{"compound": "Zn₂CdMgO₄", "space_group": "Pm", "system": "+2% equibiaxial strain in (010), other strain components zero", "method": "PBEsol", "remark": "doubtful", "long-wavelength refractive index (mean over directions)": 2.316}